Formula	Theory	Valence offset (film less substrate) [eV]	Conduction offset (film less substrate) [eV]
tetragonal SrO2(001)/orthorhombic ScAlN2(100) [wurtzite (11-20)], lattice match 2	r2SCAN+rVV10 with HSE06 band edges	-1.93	-1.44